When GaPt2Ca2 in P-1 is calculated with HSE, the N(E) within ~0.4 eV of EF is 0.276 states/eV per atom.
When FeSeO3F in P21/c is calculated with HSE (remark: not the ground state), the computed largest gap near EF is 3.524 eV, the computed gap between the highest occupied and lowest unoccupied levels is 3.524 eV and the maximum site-projected spin moment is 4.180 μB.